Computed values

## orthorhombic BaCrS$_{3}$ (No. 62)
r2SCAN results
average QTAIM charge of Ba: 1.55 e
average QTAIM charge of Cr: 1.39 e
average QTAIM charge of S: -0.98 e

## trigonal Pb$_{5}$Bi$_{2}$S$_{8}$ (No. 164)
r2SCAN+rVV10 results
average QTAIM charge of Pb: 1.05 e
average QTAIM charge of Bi: 1.33 e
average QTAIM charge of S: -0.99 e

## cubic BaSrBi (No. 216)
r2SCAN+rVV10 results
average QTAIM charge of Ba: 1.08 e
average QTAIM charge of Sr: 1.26 e
average QTAIM charge of Bi: -2.34 e

## tetragonal YNiCuSn$_{2}$ (No. 119)
r2SCAN results
average QTAIM charge of Y: 1.69 e
average QTAIM charge of Ni: -0.48 e
average QTAIM charge of Cu: -0.31 e
average QTAIM charge of Sn: -0.45 e

## orthorhombic silver thiophosphate (No. 31)
r2SCAN results
average QTAIM charge of Ag: 0.46 e
average QTAIM charge of P: 1.47 e
average QTAIM charge of S: -0.72 e

## tetragonal MnPt$_{4}$ (No. 87)
r2SCAN results
average QTAIM charge of Mn: 1.11 e
average QTAIM charge of Pt: -0.28 e

## Rb3IrH6 (Fm-3m)
r2SCAN results
average QTAIM charge of Rb: 0.80 e
average QTAIM charge of Ir: 0.13 e
average QTAIM charge of H: -0.42 e

## monoclinic MgGa$_{2}$TeS$_{6}$ (No. 15)
r2SCAN results
average QTAIM charge of Mg: 1.70 e
average QTAIM charge of Ga: 1.34 e
average QTAIM charge of Te: 1.33 e
average QTAIM charge of S: -0.95 e